Calculated properties

Crystal	Space group	System	Method	Remark	Result
HgZrPd	P4/nmm	-	optB88-vdW	doubtful: it includes the strain energy of another functional's geometry	formation enthalpy -0.36 eV atom⁻¹
tetragonal CsKNa₂Te₂	P4mm	-	PET-OMAD-S+D3(BJ) (machine-learned potential)	without LO-TO splitting	maximum zone-center phonon frequency (no LO-TO splitting) 190 1/cm
tetragonal CsKMgSe₂	I-4m2	-	PET-OMAD-S (machine-learned potential)	-	formation enthalpy -0.97 eV atom⁻¹
monoclinic Pb₅ZnSe₆	C2/m	-	HISS+SOC	-	calculated electronic band gap 0.85 eV
HgInPTe	R3m	-	r2SCAN	-	V/N 30.1 Å³/atom
B19 TiNi	Pmma	-	r2SCAN	without LO-TO splitting	maximum zone-center phonon frequency (no LO-TO splitting) 266 1/cm
orthorhombic In₃Ga₂P₃As₂	Imm2	-	MACE-MPA-0+D3(BJ) (machine-learned potential)	-	lowest q = 0 optical phonon frequency ν_opt (minus sign if imaginary) 52.03 1/cm
Pt3Pd2	P-3m1	-	r2SCAN	-	mass density 17.51 g cm⁻³; mean nearest-neighbour (NN) spacing 2.755 Å; length of lattice vector a 2.755 Å; c 11.51 Å; ⟨d⟩ from the Pd site to its 12 NNs 2.771 Å
triclinic NaSr₂InI₂Br₄	P1	2 GPa	r2SCAN	-	lowest q = 0 optical phonon frequency ν_opt (minus sign if imaginary) 35.28 1/cm; average ε∞ 3.824; static refractive index n(0) averaged over directions 1.956
tetragonal Sr₃Sc₂O₆	I4/mmm	-	GW (G0W0@r2SCAN)	-	calculated electronic band gap 4.08 eV
monoclinic Ti₃Zn₂CuGa₆	C2/m	-	SOGGA11	-	V/N 15.8 Å³/atom
orthorhombic CaCdSi	Cmcm	-	r2SCAN	-	V/N 23.5 Å³/atom